First-principles data

According to MACE-MPA-0 (machine-learned potential), rhombohedral C₃Si₂ (space group #160) (biaxial ε∥ = -1%, (112̄0) plane) has an energy relative to the unstrained cell of 2.942 meV/atom and a mean in-plane stress, positive in tension of -4.898 GPa.